Simulation summary

- OsRhAl2 (Fm-3m): DFT (PBEsol) density 10.81 g/cm^3, ⟨dNN⟩ 2.587 Å, a-axis lattice constant 5.974 Å, ⟨d⟩ from the Os site to its 8 NNs 2.587 Å
- Ag5In3Bi4 (No. 25): DFT (PBEsol) density 9.949 g/cm^3, ⟨dNN⟩ 2.996 Å, a-axis lattice constant 4.271 Å, lattice parameter b 4.278 Å, cell length c 15.71 Å, average first-shell bond length around the Bi site 3.144 Å
- MoRu2Al (Fm-3m): DFT (PBE) density 9.444 g/cm^3, ⟨dNN⟩ 2.648 Å, a-axis lattice constant 6.115 Å, ⟨d⟩ from the Mo site to its 8 NNs 2.648 Å
- La2NiSiO6 (No. 123): DFT (PBEsol) (remark: not the ground state) density 7.108 g/cm^3, ⟨dNN⟩ 1.969 Å, a-axis lattice constant 3.736 Å, cell length c 7.707 Å, ⟨d⟩ from the Ni site to its 4 NNs 1.868 Å
- FeAu2Ni (No. 123): DFT (PBE) (remark: not the ground state) density 14.19 g/cm^3, ⟨dNN⟩ 2.721 Å, a-axis lattice constant 4.042 Å, cell length c 3.644 Å, ⟨d⟩ from the Au site to its 12 NNs 2.767 Å
- Hg4Cr2As3I3 (No. 6), non-spin-polarized: DFT (PBEsol) density 7.828 g/cm^3, ⟨dNN⟩ 2.517 Å
- Sb2Te3 (R-3m): PBE+D3(BJ) density 6.612 g/cm^3, ⟨dNN⟩ 3.035 Å, a-axis lattice constant 4.274 Å, cell length c 29.82 Å, ⟨d⟩ from the Sb site to its 6 NNs 3.079 Å [observed: density = 6.5 g/cm³ (rhombohedral), a = 4.26, c = 30.5 Å (Bi2Te3 type)]
- hP6-WB2: DFT (PBEsol) density 12.04 g/cm^3, ⟨dNN⟩ 1.947 Å, a-axis lattice constant 2.913 Å, cell length c 7.714 Å, ⟨d⟩ from the W site to its 8 NNs 2.308 Å [observed: WB2 (hexagonal): density = 12.75 g/cm³]
- CuCd2ZnO4 (Amm2): DFT (PBEsol) density 6.604 g/cm^3, ⟨dNN⟩ 2.022 Å, a-axis lattice constant 3.648 Å, lattice parameter b 7.260 Å, cell length c 7.931 Å, ⟨d⟩ from the Cu site to its 4 NNs 1.961 Å
- TaSi5C5Sn (No. 156): DFT (PBEsol) density 5.485 g/cm^3, ⟨dNN⟩ 1.957 Å, a-axis lattice constant 3.136 Å, cell length c 17.78 Å, ⟨d⟩ from the Ta site to its 4 NNs 2.661 Å
- wurtzite Si0.5Ge0.5: DFT (PBEsol) density 3.946 g/cm^3, ⟨dNN⟩ 2.393 Å, a-axis lattice constant 3.899 Å, cell length c 6.440 Å, d_min(Si–any atom) 2.393 Å
- WZ AlAs: DFT (PBEsol) density 3.691 g/cm^3, a-axis lattice constant 4.009 Å, cell length c 6.588 Å, ⟨d⟩ from the Al site to its 4 NNs 2.460 Å [observed: AlAs (zincblende, F-43m): density = 3.74 g/cm³ (300 K)]
- Cd3SnTe4 (No. 139): DFT (r2SCAN) density 6.922 g/cm^3, ⟨dNN⟩ 3.053 Å, a-axis lattice constant 6.152 Å, cell length c 24.50 Å
- HfTiVN3 (No. 156): DFT (PBE) (remark: doubtful) density 8.792 g/cm^3, ⟨dNN⟩ 2.140 Å, a-axis lattice constant 3.075 Å, cell length c 7.367 Å, ⟨d⟩ from the V site to its 6 NNs 2.122 Å
- MnCo3 (C2/m): DFT (PBE) density 8.794 g/cm^3, ⟨dNN⟩ 2.465 Å, a-axis lattice constant 8.270 Å, lattice parameter b 2.497 Å, cell length c 4.304 Å, β (conventional cell) 100.1 degrees
- ScCd3C (No. 221): DFT (LDA) density 7.029 g/cm^3, ⟨dNN⟩ 2.454 Å, a-axis lattice constant 4.533 Å, ⟨d⟩ from the Cd site to its 2 NNs 2.266 Å
- AgSn (No. 123): DFT (PBEsol) density 9.040 g/cm^3, ⟨dNN⟩ 3.058 Å, a-axis lattice constant 3.154 Å, cell length c 4.183 Å, ⟨d⟩ from the Sn site to its 10 NNs 3.077 Å
- NbReMo2Se8 (Imm2): PBE+D3(BJ) density 7.666 g/cm^3, ⟨dNN⟩ 2.528 Å, a-axis lattice constant 3.290 Å, lattice parameter b 25.49 Å, cell length c 5.696 Å, ⟨d⟩ from the Re site to its 6 NNs 2.521 Å
- CoFe2O4 (No. 227), under biaxial strain of +0.5% in the (001) plane: DFT (PBEsol) density 6.033 g/cm^3, ⟨dNN⟩ 1.897 Å, minimum first-shell distance around Co 1.888 Å, longest Co bond length in the first coordination shell 1.888 Å, lattice strain perpendicular to the (001) planes -0.720 % [observed: unstrained CoFe2O4 (spinel, Fd-3m): density = 5.29 g/cm³ (X-ray density)]
- HfSi2O6 (No. 21): DFT (PBE) density 3.555 g/cm^3, ⟨dNN⟩ 1.662 Å, a-axis lattice constant 5.204 Å, lattice parameter b 9.880 Å, cell length c 6.008 Å, ⟨d⟩ from the Hf site to its 4 NNs 1.940 Å
- NiCu (No. 221): DFT (PBEsol) density 9.373 g/cm^3, ⟨dNN⟩ 2.414 Å, a-axis lattice constant 2.787 Å, d_min(Ni–any atom) 2.414 Å
- WC-type VN: DFT (PBE) density 6.254 g/cm^3, ⟨dNN⟩ 2.064 Å, a-axis lattice constant 2.742 Å, cell length c 2.648 Å, d_min(V–any atom) 2.064 Å [observed: VN (cubic, Fm-3m): density = 6.08 g/cm³ (theoretical (X-ray) density)]
- cubic KTaO3, under biaxial strain of -3% in the (001) plane: DFT (PBEsol) density 7.391 g/cm^3, ⟨dNN⟩ 2.109 Å, minimum first-shell distance around K 2.733 Å, longest K bond length in the first coordination shell 2.792 Å, lattice strain perpendicular to the (001) planes 1.114 % [observed: unstrained KTaO3 (perovskite, Pm-3m): density = 6.97 g/cm³]
- cubic Ag2O (No. 224), under uniaxial strain of +0.75% in the [110] direction: DFT (PBEsol) density 7.398 g/cm^3, ⟨dNN⟩ 2.036 Å, minimum first-shell distance around O 2.036 Å, longest O bond length in the first coordination shell 2.037 Å, average transverse strain -0.385 % [observed: unstrained Ag2O (Pn-3m): density = 7143 kg/m³ (290 K)]